compound	space group	functional	remark	E_form [eV/atom]
Ga4Se3S2	C2/m	HSE06 hybrid DFT	-	-0.49
Ag2In2Zr2TeSe5	#6	DFT-LDA	doubtful: it includes the strain energy of another functional's geometry	-0.66
TiTaAl2	#65	rev-vdW-DF2	doubtful: it includes the strain energy of another functional's geometry	-0.31
Ta2Ti3Ni	#166	HSE06 hybrid DFT	doubtful: it includes the strain energy of another functional's geometry	-0.10
ZrZnCu	#187	DFT (PBEsol)	-	-0.25
Rb2LuGaBrCl5	P1	PET-OMAD-S (machine-learned potential)	doubtful	-1.74
Fe2NiGa	F-43m	RPA@PBEsol	doubtful: it includes the strain energy of another functional's geometry	-0.21
In2Au3As5	#160	AM05	doubtful: it includes the strain energy of another functional's geometry	0.13